Simulation summary

At the r2SCAN meta-GGA level, silver thioaluminate in Ama2, no. 40 shows a ΔE_f of -0.81 eV/atom.
According to EAM (force field), intermetallic MgZr4Co5 in P4/mmm, no. 123 has an elastic stiffness c44 of 71.19 GPa, a ν_VRH of 0.349, a polycrystalline longitudinal sound velocity of 4.907 km/s, a v_t (polycrystal) of 2.365 km/s and a Debye temperature from elastic constants of 312.3 K.
According to GGA-PBEsol, intermetallic CoPt2AgAl4 in Pmmm, no. 47 has a length of lattice vector a of 2.984 angstrom, a lattice parameter b of 5.786 angstrom, a cell length c of 6.464 angstrom, a density of 9.891 g cm⁻³ and an average nearest-neighbor distance of 2.587 angstrom.
At the GGA-PBEsol level, intermetallic NbRhAl5 in P4/mmm, no. 123 shows a volume of 16.0 Å^3/atom.
According to TPSS, In4GaAlSb6 (indium gallium aluminum antimonide) in Cm, no. 8 has a volume of 33.7 Å^3/atom.
According to DFT-LDA, B7As3Sb4 in R3, no. 146 (-3.6% biaxial strain in the (0001) plane) has a theoretical E_g^dir of 1.646 eV.
At the GGA-PBEsol level, Ba2FePtN (barium iron platinum nitride) in P4/mmm, no. 123 (at 4 GPa) shows a volume of 21.2 Å^3/atom.
According to WC, ordered Ga0.5Al0.5Sb in Pmm2, no. 25 (remark: doubtful: it includes the strain energy of another functional's geometry) has a ΔE_f of -0.13 eV/atom.
At the GGA-PBEsol level, KRb3Li4Te4 (potassium rubidium lithium telluride) in I4mm, no. 107 (-1.5% biaxial strain in the (001) plane) (remark: doubtful) shows a hole effective mass (harmonic mean over directions) of 0.726 mₑ.
At the LMBJ level, KCd2InS4 (potassium cadmium indium sulfide) in I-42m, no. 121 shows an electron band mass of 0.30 mₑ.
According to rVV10, C6H5IN2 in P-1, no. 2 (remark: doubtful) has an electron band mass of 3.28 mₑ.
At the RPA@PBEsol level, intermetallic FeCoPb in P63/mmc, no. 194 (remark: doubtful: it includes the strain energy of another functional's geometry) shows a ΔE_f of 0.39 eV/atom.
At the HSE06 hybrid DFT level, NbMo3SSe7 in P3m1, no. 156 (+1.6% biaxial strain in the (0001) plane, other dimensions held) shows a theoretical electronic band gap of 0.00 eV.
According to PET-OMat-S (machine-learned potential), Pd5Cu4Ge2Sb in P3m1, no. 156 has a minimum optical phonon frequency ω_min at the Γ point (imaginary modes negative) of 33.82 cm-1.
At the rVV10 level, Bi2Ga2Te3S3 in Pm, no. 6 shows a ΔE_f of -0.30 eV/atom.
At the SCAN level, SrCaMo2O8 (strontium calcium molybdenum oxide) in I-4, no. 82 shows a theoretical E_g^dir of 3.914 eV.
According to PET-OMat-S (machine-learned potential), intermetallic ZrNiCuIn in F-43m, no. 216 has a bulk modulus B_0 of 126 GPa.
According to HSE06 hybrid DFT, Na2Sc2As2O in I4/mmm, no. 139 (+3.6% uniaxial strain along [001]) (remark: doubtful) has a theoretical electronic band gap of 0.28 eV.
At the PET-OMat-S (machine-learned potential) level, LuIn2BiTe4 (lutetium indium bismuth telluride) in P2/m, no. 10 (remark: without LO-TO splitting) shows a highest Γ-point phonon frequency of 123 cm-1.
According to GGA-PBEsol, InGaAl2N4 (indium gallium aluminum nitride) in C2/m, no. 12 has a theoretical electronic band gap of 2.01 eV.
At the HSE06 hybrid DFT level, ScCuSe2 (scandium copper selenide) in R-3m, no. 166 shows a volume of 25.3 Å^3/atom.
At the GGA-PBEsol level, L12 Fe3Ge shows a length of lattice vector a of 3.584 angstrom, a density of 8.664 g cm⁻³, an average nearest-neighbor distance of 2.534 angstrom, a min. Ge–1NN distance of 2.534 angstrom and a distance from Ge to its farthest first-shell neighbor of 2.534 angstrom. Experimentally, it has a = 3.66 Å (cubic L1_2 (ε1)).
At the GGA-PBEsol level, In3GaAs3Bi in P4/mmm, no. 123 (remark: doubtful: two programs disagree under PBEsol) shows an optical extinction coefficient at a wavelength of 589 nm of 5.593.
At the r2SCAN meta-GGA level, Cs4RbKSb2 (cesium rubidium potassium antimonide) in P-6m2, no. 187 shows a volume of 52.4 Å^3/atom.
At the AK13 level, ordered Mg0.8Zn0.2S in R3m, no. 160 shows a hole effective mass (harmonic mean over directions) of 0.853 mₑ.
According to HSE06 hybrid DFT, MgSn2I6 (magnesium tin iodide) in C2/m, no. 12 has a theoretical E_g^dir of 2.889 eV and a hole effective mass (harmonic mean over directions) of 1.005 mₑ.
According to r2SCAN meta-GGA, Ga2Al3N5 in Imm2 (+2.25% shear strain between [001] and [100]) (remark: doubtful) has a hole effective mass (harmonic mean over directions) of 0.631 mₑ.
According to DFT-LDA, CrVHfN3 (chromium vanadium hafnium nitride) in P3m1, no. 156 has a mean density of states in a window of roughly ±0.2 eV centred on E_F of 0.534 states/eV per atom, a spin polarization P close to the Fermi level of 4.53 % and a highest spin magnetic moment among all atomic sites of 1.876 μB.
According to r2SCAN meta-GGA, CaAl2As2 (calcium aluminum arsenide) in R-3m, no. 166 has a theoretical electronic band gap of 0.48 eV.
According to r²SCAN+rVV10, GaAl5P4As2 in Cm, no. 8 (+2% biaxial strain in the (001) plane) has an electron band mass of 0.27 mₑ.
At the OFR2 level, Ba2MgSeO6 in Fm-3m (remark: doubtful) shows a hole effective mass (harmonic mean over directions) of 1.309 mₑ.
According to rMS-RPBEl, ordered Sn0.5Ge0.5Se in P21/m, no. 11 (remark: doubtful: it includes the strain energy of another functional's geometry) has a total energy with respect to the P21/c-ordered phase of 8.020 meV atom⁻¹.